{"compound": "Be₂NH", "space_group": "R-3m", "method": "derived from diffusion Monte Carlo on cohesion (with LDA's fixed nodes, against r²SCAN)", "decrease in cohesive energy E_coh with diffusion Monte Carlo (DMC) [eV atom⁻¹]": 0.20}
{"compound": "chloromagnesite (MgCl₂)", "method": "derived from diffusion Monte Carlo on cohesion (with LDA's fixed nodes, against r²SCAN+rVV10)", "decrease in cohesive energy E_coh with diffusion Monte Carlo (DMC) [eV atom⁻¹]": 0.13}